First-principles data

MgZn7Se8 [F-43m], Al on Zn's site, an ordered alloy, on the 24g site with 4 Se neighbours at a mean 2.46 Å by DFT-HSE06 → shortest Al–Se bond length, q = +1 2.40 angstrom, aluminum displacement from the lattice site in the +1 charge state 0.01 angstrom